With PBEsol, we obtain for the solute W on the (111) surface of Rh (space group Fm-3m) (unreconstructed, with the B step (close-packed, with a triangular microfacet), on the vicinal (332) surface with terraces 12.3 Å wide, one W per 8.0 Å of step, relative to W in place of a top-layer Rh atom in the terrace's middle) (remark: not checked against measurements) a site energy (in place of a step-edge Rh atom) of 0.22 eV, a site energy (in place of a top-layer Rh atom at the step's foot) of -0.56 eV, a site energy (attached to the step as an adatom, with the extra Rh atom at the bulk's energy) of 1.22 eV and a site energy (as an adatom on the terrace, with the extra Rh atom at the bulk's energy) of 2.43 eV.
With r²SCAN (VASP), we obtain for magnesium replacing aluminum at the intrinsic stacking fault on the (111) plane in AlN (space group #216) (charge state -1, relative to its bulk site on the lower-energy side of the polar fault) (remark: not checked against measurements; uncertain by about 0.02 eV from the potential step across the fault) a site energy (0.3 Å from the fault's middle towards the cation face, in hexagonal stacking) of 0.255 eV, a site energy (2.2 Å from the fault's middle towards the anion face, in hexagonal stacking) of 0.053 eV, a site energy (2.8 Å from the fault's middle towards the cation face, in cubic stacking) of 0.438 eV, a site energy (4.7 Å from the fault's middle towards the anion face, in cubic stacking) of -0.022 eV and a site energy (12.3 Å from the fault's middle towards the anion face, in cubic stacking) of 0.001 eV.
Calculations on He interstitial at the (111) CTB in Al (space group #225) (relative to the most stable bulk site) with PBEsol on rescaled r²SCAN geometries (VASP) (remark: not checked against measurements) yield a site energy (0.0 Å from the fault's middle, beside 3 Al) of -0.177 eV.
With RPBE on rescaled r²SCAN geometries (VASP), we obtain for C interstitial at the (111) CTB in Au (space group #225) (relative to the most stable bulk site) (remark: not checked against measurements) a site energy (1.8 Å from the fault's middle, beside 4 Au) of -0.069 eV.
With RPBE on rescaled r²SCAN geometries (VASP), we obtain for Zn solute atom at an Ag lattice site, coherent TB on (111), in Ag (space group #225) (ΔE = E(site) − E(bulk site)) (remark: not checked against measurements) a site energy (0.0 Å from the fault's middle, in hexagonal stacking) of -0.009 eV and a site energy (2.4 Å from the fault's middle, in cubic stacking) of 0.000 eV.
With PBEsol on rescaled r²SCAN geometries (VASP), we obtain for Pd solute atom at an Al lattice site, coherent TB on (111), in ScAl₃ (space group #221) (reflection twin, referenced to its site in the bulk) (remark: not checked against measurements) a site energy (0.0 Å from the fault's middle, beside 8 Al and 4 Sc) of -0.128 eV and a site energy (2.3 Å from the fault's middle, beside 8 Al and 4 Sc) of 0.082 eV.
Calculations on the solute Au on the (110) surface of Mo (space group Im-3m) (unreconstructed, with the step along [1-11], on the vicinal (5 4 -1) surface with terraces 11.5 Å wide, one Au per 8.1 Å of step, relative to Au in place of a top-layer Mo atom in the terrace's middle) with PBEsol (remark: not checked against measurements) yield a site energy (in place of a step-edge Mo atom) of -0.28 eV, a site energy (in place of a top-layer Mo atom at the step's foot) of 0.69 eV, a site energy (attached to the step as an adatom, with the extra Mo atom at the bulk's energy) of -0.22 eV and a site energy (as an adatom on the terrace, with the extra Mo atom at the bulk's energy) of 0.24 eV.